monoclinic GdBiO₄ (space group C2/c, no. 15) by DFT-r2SCAN → vibrational Helmholtz free energy at 50 K 58 meV/atom, vibrational Helmholtz free energy at 100 K 56 meV/atom, vibrational Helmholtz free energy at 200 K 44 meV/atom, vibrational Helmholtz free energy at 298 K 25 meV/atom, vibrational Helmholtz free energy at 600 K -72 meV/atom, vibrational Helmholtz free energy at 1000 K -257 meV/atom
Ba3Ta2VO9 (space group P-3m1) by r2SCAN+U → vibrational Helmholtz free energy at 50 K 57 meV/atom, vibrational Helmholtz free energy at 100 K 55 meV/atom, vibrational Helmholtz free energy at 200 K 44 meV/atom, vibrational Helmholtz free energy at 298 K 24 meV/atom, vibrational Helmholtz free energy at 600 K -74 meV/atom, vibrational Helmholtz free energy at 1000 K -260 meV/atom
monoclinic Rb₂WBr₆ (space group C2/m, no. 12) by r2SCAN+U+rVV10 → vibrational Helmholtz free energy at 50 K 16 meV/atom, vibrational Helmholtz free energy at 100 K 6 meV/atom, vibrational Helmholtz free energy at 200 K -28 meV/atom, vibrational Helmholtz free energy at 298 K -74 meV/atom, vibrational Helmholtz free energy at 600 K -258 meV/atom, vibrational Helmholtz free energy at 1000 K -563 meV/atom
monoclinic Ba₂AlGeP (space group P2₁/m, no. 11) by r2SCAN+rVV10 → vibrational Helmholtz free energy at 50 K 27 meV/atom, vibrational Helmholtz free energy at 100 K 22 meV/atom, vibrational Helmholtz free energy at 200 K -3 meV/atom, vibrational Helmholtz free energy at 298 K -38 meV/atom, vibrational Helmholtz free energy at 600 K -188 meV/atom, vibrational Helmholtz free energy at 1000 K -447 meV/atom
monoclinic KAu(IO₃)₄ (space group C2, no. 5) by DFT-r2SCAN → vibrational Helmholtz free energy at 50 K 61 meV/atom, vibrational Helmholtz free energy at 100 K 58 meV/atom, vibrational Helmholtz free energy at 200 K 43 meV/atom, vibrational Helmholtz free energy at 298 K 20 meV/atom, vibrational Helmholtz free energy at 600 K -85 meV/atom, vibrational Helmholtz free energy at 1000 K -281 meV/atom
CeNF (space group P4/nmm) by DFT-r2SCAN → vibrational Helmholtz free energy at 50 K 51 meV/atom, vibrational Helmholtz free energy at 100 K 49 meV/atom, vibrational Helmholtz free energy at 200 K 38 meV/atom, vibrational Helmholtz free energy at 298 K 17 meV/atom, vibrational Helmholtz free energy at 600 K -84 meV/atom, vibrational Helmholtz free energy at 1000 K -276 meV/atom
orthorhombic CuPtRhS₄ (space group Imma, no. 74) by DFT-r2SCAN → vibrational Helmholtz free energy at 50 K 46 meV/atom, vibrational Helmholtz free energy at 100 K 43 meV/atom, vibrational Helmholtz free energy at 200 K 31 meV/atom, vibrational Helmholtz free energy at 298 K 9 meV/atom, vibrational Helmholtz free energy at 600 K -97 meV/atom, vibrational Helmholtz free energy at 1000 K -297 meV/atom
KV5S8 (space group Cm) by DFT-r2SCAN → vibrational Helmholtz free energy at 50 K 43 meV/atom, vibrational Helmholtz free energy at 100 K 41 meV/atom, vibrational Helmholtz free energy at 200 K 29 meV/atom, vibrational Helmholtz free energy at 298 K 6 meV/atom, vibrational Helmholtz free energy at 600 K -103 meV/atom, vibrational Helmholtz free energy at 1000 K -306 meV/atom
Sr(OH)Cl (space group P63mc) by DFT-r2SCAN → vibrational Helmholtz free energy at 50 K 103 meV/atom, vibrational Helmholtz free energy at 100 K 100 meV/atom, vibrational Helmholtz free energy at 200 K 85 meV/atom, vibrational Helmholtz free energy at 298 K 63 meV/atom, vibrational Helmholtz free energy at 600 K -43 meV/atom, vibrational Helmholtz free energy at 1000 K -235 meV/atom
orthorhombic Ba₄CoNbO₈ (space group Cmmm, no. 65) by r2SCAN+U → vibrational Helmholtz free energy at 50 K 49 meV/atom, vibrational Helmholtz free energy at 100 K 47 meV/atom, vibrational Helmholtz free energy at 200 K 33 meV/atom, vibrational Helmholtz free energy at 298 K 11 meV/atom, vibrational Helmholtz free energy at 600 K -97 meV/atom, vibrational Helmholtz free energy at 1000 K -298 meV/atom
monoclinic RbBiO₂ (space group C2/c, no. 15) by DFT-r2SCAN → vibrational Helmholtz free energy at 50 K 40 meV/atom, vibrational Helmholtz free energy at 100 K 35 meV/atom, vibrational Helmholtz free energy at 200 K 14 meV/atom, vibrational Helmholtz free energy at 298 K -16 meV/atom, vibrational Helmholtz free energy at 600 K -149 meV/atom, vibrational Helmholtz free energy at 1000 K -384 meV/atom
hexagonal SrZrSi₃O₉ (space group P-6c2, no. 188) by DFT-r2SCAN → vibrational Helmholtz free energy at 50 K 88 meV/atom, vibrational Helmholtz free energy at 100 K 87 meV/atom, vibrational Helmholtz free energy at 200 K 79 meV/atom, vibrational Helmholtz free energy at 298 K 65 meV/atom, vibrational Helmholtz free energy at 600 K -10 meV/atom, vibrational Helmholtz free energy at 1000 K -161 meV/atom
monoclinic Zn₂Fe₃VO₈ (space group C2/m, no. 12) by r2SCAN+U → vibrational Helmholtz free energy at 50 K 65 meV/atom, vibrational Helmholtz free energy at 100 K 64 meV/atom, vibrational Helmholtz free energy at 200 K 56 meV/atom, vibrational Helmholtz free energy at 298 K 41 meV/atom, vibrational Helmholtz free energy at 600 K -41 meV/atom, vibrational Helmholtz free energy at 1000 K -206 meV/atom
CaNi4B (space group P6/mmm) by DFT-r2SCAN → vibrational Helmholtz free energy at 50 K 45 meV/atom, vibrational Helmholtz free energy at 100 K 43 meV/atom, vibrational Helmholtz free energy at 200 K 30 meV/atom, vibrational Helmholtz free energy at 298 K 7 meV/atom, vibrational Helmholtz free energy at 600 K -104 meV/atom, vibrational Helmholtz free energy at 1000 K -308 meV/atom
MgSb2F12 (space group C2) by r2SCAN+rVV10 → vibrational Helmholtz free energy at 50 K 60 meV/atom, vibrational Helmholtz free energy at 100 K 57 meV/atom, vibrational Helmholtz free energy at 200 K 46 meV/atom, vibrational Helmholtz free energy at 298 K 26 meV/atom, vibrational Helmholtz free energy at 600 K -71 meV/atom, vibrational Helmholtz free energy at 1000 K -256 meV/atom
Fe2SeS (space group P4mm) by r2SCAN+rVV10 → vibrational Helmholtz free energy at 50 K 37 meV/atom, vibrational Helmholtz free energy at 100 K 33 meV/atom, vibrational Helmholtz free energy at 200 K 17 meV/atom, vibrational Helmholtz free energy at 298 K -10 meV/atom, vibrational Helmholtz free energy at 600 K -135 meV/atom, vibrational Helmholtz free energy at 1000 K -359 meV/atom
orthorhombic In(SeO₃)Cl (space group Pbca, no. 61) by r2SCAN+rVV10 → vibrational Helmholtz free energy at 50 K 58 meV/atom, vibrational Helmholtz free energy at 100 K 55 meV/atom, vibrational Helmholtz free energy at 200 K 42 meV/atom, vibrational Helmholtz free energy at 298 K 20 meV/atom, vibrational Helmholtz free energy at 600 K -84 meV/atom, vibrational Helmholtz free energy at 1000 K -278 meV/atom
SC16 GaAs (space group Pa-3, no. 205) by DFT-r2SCAN → vibrational Helmholtz free energy at 50 K 31 meV/atom, vibrational Helmholtz free energy at 100 K 27 meV/atom, vibrational Helmholtz free energy at 200 K 8 meV/atom, vibrational Helmholtz free energy at 298 K -21 meV/atom, vibrational Helmholtz free energy at 600 K -155 meV/atom, vibrational Helmholtz free energy at 1000 K -393 meV/atom
orthorhombic CaCuIn₂ (space group Cmcm, no. 63) by DFT-r2SCAN → vibrational Helmholtz free energy at 50 K 22 meV/atom, vibrational Helmholtz free energy at 100 K 16 meV/atom, vibrational Helmholtz free energy at 200 K -9 meV/atom, vibrational Helmholtz free energy at 298 K -45 meV/atom, vibrational Helmholtz free energy at 600 K -201 meV/atom, vibrational Helmholtz free energy at 1000 K -469 meV/atom
triclinic Li₂UMo₂O₁₀ (space group P-1, no. 2) by DFT-r2SCAN → vibrational Helmholtz free energy at 50 K 68 meV/atom, vibrational Helmholtz free energy at 100 K 66 meV/atom, vibrational Helmholtz free energy at 200 K 54 meV/atom, vibrational Helmholtz free energy at 298 K 34 meV/atom, vibrational Helmholtz free energy at 600 K -61 meV/atom, vibrational Helmholtz free energy at 1000 K -243 meV/atom
Ag2MgMnO4 (space group P2/m) by r2SCAN+U → vibrational Helmholtz free energy at 50 K 65 meV/atom, vibrational Helmholtz free energy at 100 K 63 meV/atom, vibrational Helmholtz free energy at 200 K 53 meV/atom, vibrational Helmholtz free energy at 298 K 36 meV/atom, vibrational Helmholtz free energy at 600 K -52 meV/atom, vibrational Helmholtz free energy at 1000 K -225 meV/atom
orthorhombic Sr₂MgSbAs (space group Cmc2₁, no. 36) by r2SCAN+rVV10 → vibrational Helmholtz free energy at 50 K 24 meV/atom, vibrational Helmholtz free energy at 100 K 19 meV/atom, vibrational Helmholtz free energy at 200 K -4 meV/atom, vibrational Helmholtz free energy at 298 K -39 meV/atom, vibrational Helmholtz free energy at 600 K -190 meV/atom, vibrational Helmholtz free energy at 1000 K -450 meV/atom
rock salt NaBr (space group Fm-3m, no. 225) by r2SCAN+rVV10 → vibrational Helmholtz free energy at 50 K 21 meV/atom, vibrational Helmholtz free energy at 100 K 15 meV/atom, vibrational Helmholtz free energy at 200 K -11 meV/atom, vibrational Helmholtz free energy at 298 K -49 meV/atom, vibrational Helmholtz free energy at 600 K -208 meV/atom, vibrational Helmholtz free energy at 1000 K -479 meV/atom
CuAu-ordered InGaP₂ by DFT-r2SCAN → vibrational Helmholtz free energy at 50 K 41 meV/atom, vibrational Helmholtz free energy at 100 K 38 meV/atom, vibrational Helmholtz free energy at 200 K 23 meV/atom, vibrational Helmholtz free energy at 298 K -3 meV/atom, vibrational Helmholtz free energy at 600 K -121 meV/atom, vibrational Helmholtz free energy at 1000 K -336 meV/atom